GaIrSc in #62, (0 0 1) facet, d_slab = 3.7 Å
functional: PET-OMat-S (machine-learned potential)
E_surf: 1.4 J m⁻²